According to r2SCAN meta-GGA, monoclinic lanthanum aluminum germanide La2Al2Ge3 (C2/m) has a permittivity at 633 nm (ε1) of 10 and a permittivity at 633 nm (ε2) of 17.
At the r2SCAN meta-GGA level, tetragonal ordered Mg2.5Zn0.5In (I4/mmm) shows an interband ε2 (3 eV) of 4.6 and an interband ε2 (5 eV) of 0.94.
According to r2SCAN meta-GGA, cubic Fe5Al3 intermetallic (Im-3m) has a nearest neighbours (Fe–Al) of 2.53 Å and a nearest neighbours (Fe–Fe) of 2.53 Å.
At the r2SCAN+rVV10 level, AuSnSb2 (Cmmm) shows a mean Bader charge (Au) of -0.65 e, a mean Bader charge (Sn) of 0.42 e and a mean Bader charge (Sb) of 0.11 e.